DFT results

formula & system & functional & remark & ¹⁷O NMR quadrupolar coupling parameter C_Q [MHz] \\
\hline
amorphous InGaZnO4 of low density (5.24 g/cm³) & O atom (bonded to 2 In and 1 Ga; to 2 In and 2 Ga without the defect; 3.84 Å from the defect) at interstitial H (charge -1; as H on metal; nearest metals Zn at 1.6 Å, Zn at 1.7 Å, Ga at 3.0 Å, In at 3.1 Å and Zn at 3.1 Å) & HSE06 on r2SCAN geometries & such values missed their lab check; a learned potential made the glass; usually not the lowest form at this charge; includes a lasting rearrangement of the glass & -2.72 \\
amorphous In-Ga-Zn oxide (In:Ga:Zn = 3:2:1) & O atom (bonded to 4 In; 3.91 Å from the defect) at an O vacancy (charge 0; the missing O was bonded to 2 In and 2 Ga; nearest metals In at 2.1 Å, In at 2.1 Å, Ga at 2.1 Å, Ga at 2.4 Å and In at 3.5 Å) & HSE06 on r2SCAN geometries & such values missed their lab check; a learned potential made the glass & 2.05 \\